DFT results

PBEsol ΔSCF on r2SCAN+rVV10 geometries gives a C atom (in C10H31N5Ta, which has no bond to the surface; bonded to 3 H and N; one of 10 alike) of reacted Ta(NMe2)5 (turned into C10H31N5Ta (with H from the slab, with no bond to the surface)) on Ru(0001) with 1 ML of H in fcc sites (adsorbed at an areal density of 0.99/nm²) (remark: not checked against measurements; other products may be lower; the hole is probably overscreened in this small cell; a charge-transfer final state, so the main line may lie higher) a C 1s binding energy shift relative to C bonded to 3 H and N in gas-phase Ta(NMe2)5, with the work function of the adsorbate-free surface added of 0.66 eV. PBEsol ΔSCF on r2SCAN+rVV10 geometries predicts that a C atom (in C9H23HfN3; bonded to 3 H and N; C-N 1.46 Å) of the adsorbed product of the step O-Hf(NEtMe)3* + H → O-Hf(NEtMe)2(NMeCHMe)* + H2 (earlier: Hf(NEtMe)4 binds at O-H and loses NEtMe as HNEtMe) on α-cristobalite SiO2 (101) with silanol number αOH = 4.9 nm⁻² (single silanols) (adsorbed at an areal density of 0.61/nm²) (remark: not checked against measurements; the product may have lower forms) has a C 1s core-electron binding energy (CEBE) relative to that of C with 3 H and one N as bonded neighbors in the free TEMAH molecule of 0.47 eV. r2SCAN ΔSCF on r2SCAN+rVV10 geometries gives a C atom (in C6H18N3Sn; bonded to 3 H and N; one of 6 alike) of the adsorbed product of the step Si-H* + Sn(NMe2)4 → Si-Sn(NMe2)3* + HNMe2 on H-covered Si(100)-p(2×1) with all dimers doubly occupied (one H per dimer Si) (adsorbed at an areal density of 0.85/nm²) (remark: not checked against measurements; the product may have lower forms) a C 1s binding energy shift with respect to C bound to 3 H and one N in gas-phase TDMASn of -1.11 eV, an initial-state shift ΔE_init(C 1s) relative to C bonded to 3 H and N in a free Sn(NMe2)4 molecule of 0.03 eV and a final-state (screening) part of the C 1s shift (relative to C bonded to 3 H and N in gaseous Sn(NMe2)4) of -1.14 eV. r2SCAN ΔSCF on r2SCAN+rVV10 geometries predicts that a C atom (in C2H6Ga; bonded to 3 H and Ga; C-Ga 1.97 Å) of reacted GaMe3 (split into C2H6Ga (on O) and CH3 (on Ga)) on bare, unpassivated amorphous InGaZnO4 (adsorbed at an areal density of 0.86/nm²) (remark: not checked against measurements; one small patch, and a learned potential made the glass; other products may be lower) has an EB(C 1s) − EB(C 1s, C bonded to 3 H and Ga in gas-phase GaMe3) of 0.33 eV, an initial-state part of the C 1s shift (relative to C bonded to 3 H and Ga in gaseous GaMe3) of 1.60 eV and a final-state (screening) part of the C 1s shift (relative to C bonded to 3 H and Ga in gaseous GaMe3) of -1.27 eV. PBEsol ΔSCF on r2SCAN+rVV10 geometries gives a C atom (bonded to 2 H, C and Al; C-C 1.54 Å, C-Al 2.01 Å) of intact adsorbed AlEt3 on hydroxylated (-111) surface of monoclinic HfO2 with 2.3 terminal and 2.3 bridging OH groups per nm² (adsorbed at an areal density of 0.76/nm²) (remark: not checked against measurements; a bond of the surface opens) a carbon 1s core-electron binding energy shift (ΔCEBE) from C bonded to 2 H, C and Al in an isolated Al(C₂H₅)₃ molecule of -1.25 eV. PBEsol ΔSCF on r2SCAN+rVV10 geometries predicts that a C atom (in CH3; bonded to 3 H, and to 3 Mo of the surface) of the adsorbed product of the step GaMe3 → GaMe2* + Me* on Mo(110) (clean surface) (adsorbed at an areal density of 0.89/nm²) (remark: not checked against measurements; the product may have lower forms) has a ΔBE(C 1s) vs. C bonded to 3 H and Ga in GaMe3(g) (adsorbate-free surface work function added) of -0.63 eV. PBEsol ΔSCF on r2SCAN geometries predicts that the oxygen vacancy paired with carbon on the oxygen site (V_O–C_O) in alpha-Al2O3 in R-3c (charge 0, atom: C with 4 Al at 1.87 to 1.99 Å, part of the defect) (remark: such values missed their lab check; less sure, as charge may have moved towards the hole) has a C 1s core-level shift with respect to C_Al in the +1 charge state of -11.17 eV. HSE06 ΔSCF on r2SCAN+rVV10 geometries predicts that a C atom (in C3H9Si; bonded to 3 H and Si; one of 3 alike) of the adsorbed product of the step Si-H* + SiMe3(NMe2) → Si-SiMe3* + HNMe2 on 4H-SiC(0001), with one H on each top Si atom (coverage 1.02 per nm²) (remark: not checked against measurements; the product may have lower forms) has a C 1s BE shift referenced to C attached to 3 H and one Si in TMSDMA vapor of -0.89 eV. HSE06 ΔSCF on r2SCAN+rVV10 geometries predicts that a C atom (in C4H12N, which has no bond to the surface; bonded to 2 H, N and C) of reacted BuNH2 (turned into C4H12N (with H from the slab, with no bond to the surface)) on hydroxylated anatase TiO2(001), with 4.7 terminal OH per nm² (coverage 0.78 per nm²) (remark: not checked against measurements; the real surface's full reconstruction is left out; other products may be lower) has a core-level C 1s binding-energy shift (relative to C bonded to 2 H, N and C in gaseous BuNH2) of 1.01 eV. r2SCAN ΔSCF on HSE06 geometries predicts that a C atom (bonded to 2 H at 1.08 to 1.09 Å and 2 C at 1.60 Å; bonded to the added H; 0.6 Å into the 4H-SiC from the interface at the Si face (0001) of 4H-SiC) at a regular C-C bond with added H (charge -1; 0.5 Å into the 4H-SiC from the interface at the Si face (0001) of 4H-SiC) in a stack of SiO2 on the polar planes of SiC (4H polytype, model 4) (remark: atoms' shifts narrowly missed their lab check; one small model of the interface; the named bond stays whole, and another breaks) has an EB(C 1s, with defect) − EB(C 1s, same atom without defect) of -1.79 eV. r2SCAN ΔSCF on r2SCAN+rVV10 geometries predicts that a C atom (in C5H5Ru; bonded to H, 2 C and Ru; one of 5 alike) of the adsorbed product of the step RuCp2 → Ru(C5H5)* + C5H5* on Ir(111) (clean surface) (adsorbed at an areal density of 0.98/nm²) (remark: not checked against measurements; the product may have lower forms) has a C 1s XPS chemical shift vs. C bonded to H, 2 C and Ru in RuCp2 vapor with the work function of the adsorbate-free surface added of 0.00 eV, an initial-state part of the C 1s shift (relative to C bonded to H, 2 C and Ru in gaseous RuCp2, after adding the adsorbate-free surface's work function) of 2.16 eV and a final-state (screening) part of the C 1s shift (relative to C bonded to H, 2 C and Ru in gaseous RuCp2, after adding the adsorbate-free surface's work function) of -2.16 eV.